In4Al3P4As3 [Cm], Ge substituting for P (site 3 of 4), 1 in 12; HSE06; calculated widest gap in the density of states around E<sub>F</sub> 1.337 eV; calculated energy gap between occupied and unoccupied states 0.000 eV
Sn<sub>2</sub>As<sub>2</sub>Te<sub>5</sub> [P-3m1], S-on-Te substitution (next to 3 As), 1 in 20; HISS; calculated widest gap in the density of states around E<sub>F</sub> 0.488 eV; calculated energy gap between occupied and unoccupied states 0.488 eV
TaMoSe<sub>4</sub> [Cm], 2D slab, 1 layer; rev-vdW-DF2; ionization potential 5.46 eV
RhSnTe [P21/c], (110) surface, 8.8 Å film; HISS+SOC (remark: doubtful); calculated E<sub>g</sub> (direct) 0.500 eV
Ba<sub>2</sub>Au<sub>3</sub> (10-11) surface [R-3m], 12.2 Å film; r2SCAN+SOC; surface energy per unit area 0.68 J/m²
La<sub>2</sub>NiZnO<sub>6</sub> (11-20) surface [R-3], 8.2 Å film; r²SCAN; ionization potential 6.31 eV
Mg<sub>2</sub>Pd<sub>4</sub>Sn<sub>3</sub> (110) surface [C2/m], 7.8 Å film; r2SCAN+SOC; N(E) within ~0.2 eV of E<sub>F</sub> 0.395 states/eV per atom
hexagonal close-packed ruthenium metal, substitutional Mn, 1 in 36; GGA-PBEsol; N(E) within ~0.4 eV of E<sub>F</sub> 0.780 states/eV per atom
PtSeTe (11-20) surface [P3m1], 9.9 Å film; GGA-PBEsol; surface energy per unit area 0.95 J/m²
TiPtS<sub>3</sub>Se [Cm], neutral vacancy on the S sublattice (site 2 of 3), 36-atom cell; r2SCANh+SOC; calculated widest gap in the density of states around E<sub>F</sub> 1.105 eV; calculated energy gap between occupied and unoccupied states 1.105 eV
MgVO<sub>3</sub> (010) surface [Cmcm], 10.1 Å film; HSE06; highest spin magnetic moment among all atomic sites 0.785 μB
LaPdAuSn<sub>2</sub> [P2<sub>1</sub>/m]; GGA-PBEsol; mean atomic volume 22.8 A^3/atom
CsPbI<sub>2</sub>Br [Cmc2<sub>1</sub>]; GGA-PBEsol; ΔE<sub>f</sub> -1.26 eV per atom
CaTlTeI [R3m], sheet, 1 layer; HSE06; calculated band gap 3.06 eV
BiTeS (001) surface [C2/m], 22.5 Å film; vdW-DF3-opt2; electron affinity 4.57 eV
MgCd<sub>2</sub>CuO<sub>4</sub> [Cmmm]; r²SCAN; highest spin magnetic moment among all atomic sites 0.634 μB
MgPt<sub>2</sub>In [I4/mmm]; LDA; N(E) within ~0.2 eV of E<sub>F</sub> 0.271 states/eV per atom; mean carrier speed at the Fermi energy 9.269 10⁵ m/s
In3AsSSe2 [Pmn21], (100) surface, 10.3 Å film; r2SCAN+D3(BJ)-ATM; electron affinity 4.34 eV
ordered Sc<sub>0.5</sub>Ga<sub>0.5</sub>N (10-10) surface [R-3m], 4.5 Å film; sX-LDA; calculated E<sub>g</sub> (direct) 0.488 eV
diindium tritelluride (In<sub>2</sub>Te<sub>3</sub>) [R-3c], (10-11) slab, 6.1 Å film; HSEsol (remark: doubtful: this k-mesh is coarse for a metal); electron affinity 4.54 eV
cadmium metaniobate (CdNb<sub>2</sub>O<sub>6</sub>) [C2/m]; MS-PBEl (remark: doubtful); effective mass of electrons 1.91 mₑ
Cu2HgGeSe2Te2 [Fmm2], (110) surface, 8.9 Å film; HSE12; calculated E<sub>g</sub> (direct) 0.660 eV
chalcopyrite CuAlSe2 [I-42d], C substituting for Se, 5% C; r²SCAN; calculated energy gap between occupied and unoccupied states 0.000 eV
K<sub>2</sub>PdS<sub>2</sub> (010) surface [Cmc2<sub>1</sub>], 5.7 Å film; HISS+SOC; electron affinity 1.11 eV
Mg<sub>2</sub>Cd<sub>2</sub>ZnS<sub>5</sub> [Imm2]; MACE-MPA-0+D3(BJ) (machine-learned potential); ΔE<sub>f</sub> -1.04 eV per atom
Li<sub>2</sub>SrAsH [Cmcm], neutral vacancy on the Sr sublattice, 40-atom cell, from the pure elements; r2SCAN+rVV10 (remark: doubtful: it includes the strain energy of another functional's geometry); defect formation enthalpy ΔH<sub>f</sub> 3.95 eV
BaSr<sub>2</sub>Au<sub>6</sub> (10-10) surface [P6/mmm], 21.4 Å film; N12 (remark: doubtful); N(E) within ~0.2 eV of E<sub>F</sub> 0.289 states/eV per atom
yttrium disilicide (YSi<sub>2</sub>), film, in (10-11) orientation,, about 8 Å thick; HSE06 (remark: doubtful); electron work function 4.08 eV
Pt<sub>6</sub>Ni<sub>5</sub>Si [Cmmm]; LDA (remark: doubtful: it includes the strain energy of another functional's geometry); ΔE<sub>f</sub> -0.18 eV per atom
BaAg<sub>3</sub>In (100) surface [I4mm], 10.0 Å film; r2SCAN+SOC (remark: doubtful: it includes the strain energy of another functional's geometry); surface energy per unit area 0.67 J/m²
Zn<sub>4</sub>C<sub>4</sub>PN<sub>7</sub> [P1]; BLYP (remark: doubtful: it includes the strain energy of another functional's geometry); enthalpy of mixing ΔH<sub>mix</sub> from the I-42d end members ZnCN<sub>2</sub> and ZnCP<sub>2</sub> 23.32 meV atom⁻¹
LaTlSeTe [R3m], (11-20) surface, 8.9 Å film; HSE12s+SOC; ionization potential 4.78 eV